Computed values

When the (001) surface of NbSn2 [I4/mmm] (18.5 Å film) is calculated with r2SCAN+D3(BJ)-ATM, the specific surface energy is 1.24 J/m².

When the (101) surface of intermetallic Sc4HfCu5 [P4/mmm, No. 123] (9.4 Å thick layer) is calculated with DFT-HSE06 (remark: doubtful: it includes the strain energy of another functional's geometry), the specific surface energy is 1.75 J/m².

We ran DFT-HSE06 on the (110) surface of intermetallic Hf2TiNi [P4/mmm, No. 123] (4.4 Å thick layer) (remark: doubtful: it includes the strain energy of another functional's geometry) and found that its specific surface energy is 1.57 J/m².

We ran DFT-r2SCAN on the (100) surface of intermetallic AgZn4 [C2/m, No. 12] (11.8 Å thick layer) and found that its specific surface energy is 0.75 J/m².